DFT results

compound	system	theory	remark	activation barrier (from the adsorbed state) [eV]	transition-state energy (relative to the separated reactants) [eV]
methylated amorphous SiO2 (a model of SiOCH), with 2.8 Si-CH3 and 1.4 OH per nm², carrying the product of O-H* + Mo(C6H6)2 → O-Mo(C6H6)(C6H6·H)*	reaction Mo(C6H6)(C6H6·H)* + H2 → MoH(C6H6)* + C6H6·H2, 1.45 nm² of surface per supercell	optB88-vdW//r2SCAN+rVV10	not checked against measurements; a lower path may exist; one patch of a glass that a learned potential made; the slab may have a lower form	0.97	0.88